Task: estimate the r2SCAN+U+rVV10 result for manganese(II) hexafluoroarsenate (space group R3̄, No. 148) (remark: the magnetic order is undecided).
Answer: maximum local moment m_max 4.29 Bohr magnetons, saturation magnetization 0.00 T and E(lowest non-FM order) − E(FM) -1 meV per magnetic atom

Q: What does DFT (r2SCAN) give for rubidium bismuth vanadium oxide (Rb₃Bi₂V₃O₁₂) (space group C2/c, No. 15)?
A: The ΔHf is -2.27 eV per atom.

Q: What does DFT (r2SCAN) give for Ti4N3 (space group C2/m)?
A: The ΔHf is -1.77 eV per atom.

Task: estimate the DFT (r2SCAN) result for Ca₂PbY₂O₄(BO₃)₂ (space group P2₁/c, No. 14).
Answer: ΔHf -2.95 eV per atom

Q: What does r2SCAN+rVV10 give for Li₄CuGa₂AsS₈ (space group P4̄2m, No. 111)?
A: The crystal density is 3.03 g/cm³, the decomposition energy ΔEd (compound minus competing phases) is 29 meV/atom and the atomisation energy per atom is 3.71 eV per atom.

Q: What does DFT (r2SCAN) give for intermetallic WFe₂Be (space group Fm3̄m, No. 225)?
A: The ΔHf is 0.11 eV per atom.

Task: estimate the hybrid DFT (HSE06) result for cadmium platinum selenide (Cd₂₃PtSe₂₄) (space group Cm, No. 8).
Answer: ΔHf -0.56 eV per atom

Task: estimate the DFT (r2SCAN) result for a (112̄0)-oriented intermetallic ErMgNi surface (space group P6̄2m, No. 189) (different surface termination, without spin polarization).
Answer: surface energy γ 1.19 J m-2

Task: estimate the r2SCAN+rVV10 result for wolframite-type ScNbO4 (space group P2/c).
Answer: volume per atom 11.5 Å³ per atom

Task: estimate the DFT (r2SCAN) result for Ba2Rh2Al (space group Immm).
Answer: modulus of rigidity 18 GPa and Young's modulus 48 GPa

Q: What does DFT (r2SCAN) give for ordered Hf₀.₅Zr₀.₅N (space group P6₃/mmc, No. 194)?
A: The modulus of rigidity is 189 GPa and the Young's modulus is 457 GPa.

Q: What does DFT (r2SCAN) give for intermetallic Re₃Ir (space group P6₃/mmc, No. 194)?
A: The modulus of rigidity is 216 GPa and the Young's modulus is 545 GPa.

Task: estimate the r2SCAN+rVV10 result for barium lanthanum bismuth antimonide (Ba₂La₂Bi₂Sb) (space group R3̄m, No. 166).
Answer: modulus of rigidity 12 GPa and Young's modulus 30 GPa

Task: estimate the DFT (r2SCAN) result for Pb₂Sc₁₄N₁₀S₃ (space group P6̄m2, No. 187).
Answer: crystal density 5.19 g/cm³, decomposition energy ΔEd (compound minus competing phases) 47 meV/atom, atomisation energy per atom 6.03 eV per atom and total density of states (TDOS) at EF 0.18 per eV per atom

Q: What does RPBE give for the (310) surface of CuCo5Se8 (space group F-43m)?
A: The DFT-RPBE adsorption energy E_ads of H is -0.02 eV.

Q: What does HSE06+D3 give for scheelite-type NH₄IO₄?
A: The ΔHf is -0.39 eV per atom.
When NH4IO4 (I41/a) is measured, the formation enthalpy is -339 kJ/mol.

Task: estimate the HSE06+D3 result for (NH₄)₂CdW₆(S₂)₆S₂Cl₁₂ (space group R3̄, No. 148).
Answer: calculated VBM–CBM gap 2.50 eV

Task: estimate the DFT (r2SCAN) result for the (010) surface of actinium platinum iodide (Ac₆PtI₁₀) (space group P1̄, No. 2) (remark: on (010), next to Ac and Pt).
Answer: r2SCAN dissociative adsorption energy of H₂ (adjacent fragments) -0.56 eV

Q: What does DFT (r2SCAN) give for the (101) surface of LaNi2SbP (space group P4/nmm) (no spin)?
A: The work function is 3.04 eV.

Task: estimate the DFT (r2SCAN) result for perovskite YGaO₃.
Answer: bulk elastic modulus 201 GPa

Task: estimate the HSE06+D3 result for cesium aluminum telluride (CsAlTe₂) (space group I4̄2d, No. 122).
Answer: magnetic moment per atom 0.00 μB per atom

Q: What does DFT (r2SCAN) give for Mg₃Sb₂O₈ (space group I4̄2d, No. 122)?
A: The magnetic moment per atom is 0.00 μB per atom.

Q: What does DFT (r2SCAN) give for sodium copper selenide (Na₃CuSe₂) (space group R3̄c, No. 167)?
A: The electronic dielectric permittivity εel (r2SCAN meta-GGA) is 4.10.

Task: estimate the DFT (r2SCAN) result for K3SbO4 (space group P2/c).
Answer: modulus of rigidity 21 GPa and Young's modulus 57 GPa